Simulation summary

Task: estimate the rev-vdW-DF2 result for the elementary step Ir(cyclo[C(CHCH₃)CHCHCHCH])(COD)* → Ir(COD)* + cyclo[C(CHCH₃)CHCHCHCH]* over Ir(211) (cod: 1,5-cyclooctadiene) (remark: the barrier may be far too high, as the path may not begin at the reactant's lowest pose).
Answer: stretched Ir-C bond length in the TS geometry (bond breaking) 2.55 Å, magnitude of the imaginary vibrational wavenumber at the saddle point, slab kept rigid 104 cm^-1, net Bader charge on the adsorbate in the activated complex -0.17 e and ZPE(TS) − ZPE(reactant state) -0.04 eV